{"compound": "elementary step CH2OH* → CH2* + OH* on NiSi(111) with mixed Ni/Si termination", "method": "rev-vdW-DF2", "C-O bond length in the transition state (breaking bond) [Å]": 1.90, "ν‡ (magnitude of the imaginary frequency, fixed slab) [cm^-1]": 437, "net Bader charge of the adsorbate at the transition state [e]": -1.04, "ZPE correction to Ea,fwd [eV]": -0.07}
{"compound": "CH3O* dissociation to CH3* + O* at the (211) surface of rhodium", "method": "rev-vdW-DF2", "C-O bond length in the transition state (breaking bond) [Å]": 1.88, "ν‡ (magnitude of the imaginary frequency, fixed slab) [cm^-1]": 577, "net Bader charge of the adsorbate at the transition state [e]": -0.48, "ZPE correction to Ea,fwd [eV]": -0.10}
{"compound": "HCO* dissociation to CH* + O* at the (0001) surface of cobalt", "method": "rev-vdW-DF2", "C-O bond length in the transition state (breaking bond) [Å]": 1.78, "ν‡ (magnitude of the imaginary frequency, fixed slab) [cm^-1]": 384, "net Bader charge of the adsorbate at the transition state [e]": -1.07, "ZPE correction to Ea,fwd [eV]": -0.06}
{"compound": "splitting of surface-bound CH3C(O)2CHC(CH3)O into surface-bound acac and one O adatom on the (0001) face of ruthenium", "system": "acac: acetylacetonate", "method": "rev-vdW-DF2", "C-O bond length in the transition state (breaking bond) [Å]": 1.71, "ν‡ (magnitude of the imaginary frequency, fixed slab) [cm^-1]": 313, "net Bader charge of the adsorbate at the transition state [e]": -1.38, "ZPE correction to Ea,fwd [eV]": -0.03}
{"compound": "the reaction CH3C(O)CHCCH* → CH3CCHCCH* + O* on Mo(321)", "method": "rev-vdW-DF2", "C-O bond length in the transition state (breaking bond) [Å]": 1.70, "ν‡ (magnitude of the imaginary frequency, fixed slab) [cm^-1]": 417, "net Bader charge of the adsorbate at the transition state [e]": -2.35, "ZPE correction to Ea,fwd [eV]": -0.12}
{"compound": "CH3O* → CH3* + O* on the Si-terminated CoSi2(111) surface", "method": "rev-vdW-DF2", "C-O bond length in the transition state (breaking bond) [Å]": 2.09, "ν‡ (magnitude of the imaginary frequency, fixed slab) [cm^-1]": 464, "net Bader charge of the adsorbate at the transition state [e]": -1.07, "ZPE correction to Ea,fwd [eV]": -0.10}
{"compound": "elementary step COOH* → CO* + OH* on NiAl(110) with mixed Al/Ni termination", "method": "rev-vdW-DF2", "C-O bond length in the transition state (breaking bond) [Å]": 1.51, "ν‡ (magnitude of the imaginary frequency, fixed slab) [cm^-1]": 92, "net Bader charge of the adsorbate at the transition state [e]": -0.79, "ZPE correction to Ea,fwd [eV]": -0.07}
{"compound": "the reaction CH3OH* → CH3* + OH* on Si-terminated hexagonal MoSi2(10-11)", "method": "rev-vdW-DF2", "remark": "a structure isn't fully relaxed", "C-O bond length in the transition state (breaking bond) [Å]": 2.23, "ν‡ (magnitude of the imaginary frequency, fixed slab) [cm^-1]": 142, "net Bader charge of the adsorbate at the transition state [e]": -0.63, "ZPE correction to Ea,fwd [eV]": -0.16}
{"compound": "dissociation step CO(a) → C(a) + O(a) on Ir(111) with a pre-existing adlayer of 3.9 C atoms per nm²", "system": "slab area 1.03 × 10⁻¹⁴ cm² per cell", "method": "rev-vdW-DF2", "remark": "the barrier may be too high, as the path starts above the reactants' lowest state; the search may have missed a lower arrangement of the layer", "C-O bond length in the transition state (breaking bond) [Å]": 1.88, "ν‡ (magnitude of the imaginary frequency, fixed slab) [cm^-1]": 421, "net Bader charge of the adsorbate at the transition state [e]": -0.88, "ZPE correction to Ea,fwd [eV]": -0.09}
{"compound": "*CHOH → *CH + *OH on the Si-terminated (110) facet of Mo3Si", "method": "rev-vdW-DF2", "C-O bond length in the transition state (breaking bond) [Å]": 1.97, "ν‡ (magnitude of the imaginary frequency, fixed slab) [cm^-1]": 382, "net Bader charge of the adsorbate at the transition state [e]": -1.31, "ZPE correction to Ea,fwd [eV]": -0.08}
{"compound": "CH3C(N)(O)N* dissociation to CH3C(N)N* + O* at the (111) surface of copper", "method": "rev-vdW-DF2", "C-O bond length in the transition state (breaking bond) [Å]": 1.76, "ν‡ (magnitude of the imaginary frequency, fixed slab) [cm^-1]": 381, "net Bader charge of the adsorbate at the transition state [e]": -1.96, "ZPE correction to Ea,fwd [eV]": -0.03}
{"compound": "the reaction CH3O* → CH3* + O* on Sc/Si-terminated ScSi(010) (axes c < a < b)", "method": "rev-vdW-DF2", "C-O bond length in the transition state (breaking bond) [Å]": 2.10, "ν‡ (magnitude of the imaginary frequency, fixed slab) [cm^-1]": 486, "net Bader charge of the adsorbate at the transition state [e]": -1.16, "ZPE correction to Ea,fwd [eV]": -0.13}